AlMo2Ti (No. 216) by MS1 → N(E) within ~0.2 eV of E_F 1.017 states/eV per atom, average Fermi velocity 2.541 10⁵ m/s
InSr4Zn (No. 123) by r²SCAN+SOC → N(E) within ~0.2 eV of E_F 0.767 states/eV per atom
In3Ti (No. 139) by LDA → N(E) within ~0.2 eV of E_F 0.492 states/eV per atom, average Fermi velocity 4.471 10⁵ m/s
CaCu2Sn2 (No. 12) by rVV10 → N(E) within ~0.2 eV of E_F 0.392 states/eV per atom